Simulation summary

With DFT (PBEsol), we obtain for the (111) surface of Ir-Rh compound Ir3Rh (#221) (8.8 Å thick) (remark: doubtful) a density of states within about 0.2 eV of the Fermi level of 1.137 states/eV per atom.
Calculations on the La-Au-Cu-Al compound La2Au3CuAl4 (#115) with GAM yield a density of states within about 0.4 eV of the Fermi level of 0.627 states/eV per atom.